- Cu1 S2 Sb1 (C2/c): r²SCAN with spin–orbit coupling spin splitting ΔEVB 0.00 meV, valence-band spin-splitting constant 0.00 eV Å, conduction-electron spin splitting 0.00 meV, spin-splitting coefficient α for conduction electrons 0.00 eV Å
- F1 O4 Rb3 S1 (I4/mcm): r²SCAN with spin–orbit coupling spin splitting ΔEVB 0.00 meV, valence-band spin-splitting constant 0.00 eV Å, conduction-electron spin splitting 0.00 meV, spin-splitting coefficient α for conduction electrons 0.00 eV Å
- Cu1 Mn1 Te2 (P-4m2): r²SCAN+rVV10 DOS(EF) (with SOC) 0.39 per eV per atom
- Ir2 Ni1 (Pnma): r²SCAN calculated energy gap including spin-orbit interaction 0.00 eV
- Ag1 Au3 Ca2 Ge4 (P-4m2): r²SCAN (ρλ)_max (worst transport axis) 19.4 ×10⁻¹⁶ Ω m²
- Sc3 Te8 Tl3 Zr1 (R-3m): r²SCAN+rVV10 atomic volume 32.5 Å³/atom
- LiSr4B3N6 (Im-3m): r²SCAN conduction-band effective mass 0.40 m₀
- H29 I2 Na5 O24 (P-1): r²SCAN+rVV10 shear modulus μ 8.9 GPa, Young's modulus of elasticity 23.6 GPa, Poisson's coefficient ν 0.33, ρ_calc 2.30 g/cm³, bulk modulus 20.9 GPa, universal anisotropic index 1.2